Computed values

formula, symmetry, case, method, remark, electron effective mass m* [mₑ]
fergusonite YNbO₄, -, "[100], [010] shear strain component = +2.25%", DFT-r2SCAN, doubtful, 1.63
C₅H₄P₂O₃Se₂, P1̄, -, rVV10, doubtful: the cell isn't fully relaxed, 2.53
RbKZnTe, F4̄3m, -, DFT-HSE06, -, 0.38
LaCrO₃, Imma, -, DFT-PBEsol, doubtful, 0.85
Hf₂FePtSb₂, I4̄2d, "(001) plane strained biaxially by +2.4%, remaining dimensions unchanged", DFT-HSE06, -, 0.85
Rb2MgHgF6, Fm-3m, -, PBEsol+D3, -, 0.55
Mg2SnSiN4, I-4, -, PBEsol+D3, -, 0.26
LuCuO₂, R3̄m, -, DFT-r2SCAN, -, 0.68